crystal  symmetry  method  remark  highest zone-center phonon frequency [cm⁻¹]
ordered Mg0.4Cd0.6S0.8Se0.2  Imm2, no. 44  r²SCAN  without LO-TO splitting  372